When ordered In0.5Al0.5P (space group P-4m2, No. 115) (2 GPa) is calculated with DFT-r2SCAN, the electron effective mass m* is 0.34 m_0.